Calculated properties

Hf2NbSnS8 in P2/m, As substituting for S (next to 1 Hf and 2 Sn), 1 in 16
functional: r²SCAN+SOC
density of electronic states g(E) within roughly 0.4 eV on either side of the Fermi level: 0.202 states/eV per atom

Al3Ir in P63/mmc, no. 194, Pb substitutional on Al (3-fold site), 1.85% Pb
functional: PBEsol
density of electronic states g(E) within roughly 0.4 eV on either side of the Fermi level: 0.217 states/eV per atom

Al2Au5Zn2 in C2/m, no. 12, (010) slab, 8.7 Å film
functional: HSE06
density of electronic states g(E) within roughly 0.2 eV on either side of the Fermi level: 0.273 states/eV per atom

BiMg2O6Rh in R3, no. 146, neutral vacancy on the Bi sublattice, 40-atom cell
functional: PBEsol
density of electronic states g(E) within roughly 0.4 eV on either side of the Fermi level: 0.484 states/eV per atom

Ag3K2RbSb2 in R-3m, no. 166
functional: r2SCAN
cell parameter a: 6.210 Å
length of lattice vector c: 22.96 Å

SiSn in P2/m, no. 10, neutral vacancy on the Si sublattice (site 3 of 3), 24-atom cell
functional: N12
density of electronic states g(E) within roughly 0.4 eV on either side of the Fermi level: 0.250 states/eV per atom

Al3Hf2NiRh2Ti in Amm2, no. 38, neutral vacancy on the Al sublattice (4-fold site), 27-atom cell
functional: mBEEF
density of electronic states g(E) within roughly 0.4 eV on either side of the Fermi level: 0.531 states/eV per atom

CaGeZn in P31m, no. 157, neutral Ca antisite on the Ge site (3-fold site), 27-atom cell
functional: PBEsol
density of electronic states g(E) within roughly 0.4 eV on either side of the Fermi level: 0.312 states/eV per atom